First-principles data

GLLB-SC predicts that Bi2S2Te (C2/m) (remark: doubtful) has an electron effective mass m* of 0.22 m_e.
HSE06 gives Na2NiO2 (R-3m) (remark: doubtful: it relaxed to a cell whose proportions differ from the given one's by over 8%) a maximum local spin moment of 1.731 μB.
HSE06 predicts that ordered Mg0.5Hg0.5MoN2 (P-3m1, #164) has a calculated Eg of 0.00 eV.
r2SCAN predicts that ordered Pd4Te0.5S0.5 (P-4, #81) (biaxially strained by -2.4% in the (001) plane) has an electronic density of states near the Fermi level (within about 0.2 eV) of 0.452 states/eV per atom, a strain-induced change in total energy of 6.991 meV/atom and an average in-plane stress (σxx + σyy)/2 (tensile > 0) of -2.763 GPa.
PBEsol predicts that Bi3Sr6IBr2 (C2/m, #12) (biaxially strained by +4.5% in the (001) plane) has a volume of 38.3 A^3/atom.
r2SCAN+SOC predicts that ordered Hf0.5Ti0.25Zr0.25N (P2/m, #10) has an E_f of -1.89 eV atom⁻¹.
HSE06 gives intermetallic Sc4CuRuAg4 (Cmmm, #65) an E_f of -0.38 eV atom⁻¹.
LDA predicts that AlGaAsN (R3m, #160) has an electronic density of states near the Fermi level (within about 0.2 eV) of 0.081 states/eV per atom.
r2SCAN gives Cd5OS4 (I-4m2) an E_f of -0.87 eV atom⁻¹.
SevenNet-l3i5 (machine-learned potential) gives YZrCu2 (Fm-3m) an E_f of -0.14 eV atom⁻¹.
r2SCAN+D3(BJ) predicts that CuAgHgGeS3Te (P1) (remark: doubtful: the gap is so narrow that the bands may be inverted) has a hole conductivity effective mass (directional harmonic mean) of 0.217 m_e.
r2SCAN gives the rubidium palladium sulfide Rb2PdS2 (Immm, #71) an average ε∞ of 5.097 and an isotropically averaged refractive index n(λ → ∞) of 2.258.
r2SCAN gives intermetallic TaNb2Hg6In3 (Cmmm, #65) an E_f of 0.24 eV atom⁻¹.
PBEsol gives the tantalum hafnium vanadium nitride TaHfVN3 (P-6, #174) a lowest optical phonon frequency at Γ (imaginary shown as negative) of 130.6 1/cm, a phonon resistivity ρph perpendicular to c at T = 300 K of 48.25 μΩ-cm, a phonon contribution to the c-axis resistivity at 300 K of 36.20 μΩ-cm, a λe-ph of 0.423 and an electron mean free path at 300 K of 5.463 nm.
PET-OMat-S (machine-learned potential) predicts that Mo2Pt3Ni (P-6m2) has a K0 of 227 GPa.
LDA gives the sodium aluminum iodide NaAlI4 (I-4, #82) (at the lattice parameters of CuAlI4) a lowest optical phonon frequency at Γ (imaginary shown as negative) of 34.83 1/cm.